DFT results

Crystal; Space group; Case; Method; Computed E_gap [eV]
Hf₂CuZn₆ (101̄0) surface; No. 164; 9.2 Å film; BEEF-vdW; 0.00
MgY2HfO6; P21/c; (010) surface, 8.5 Å film; r²SCAN+D3(BJ); 3.67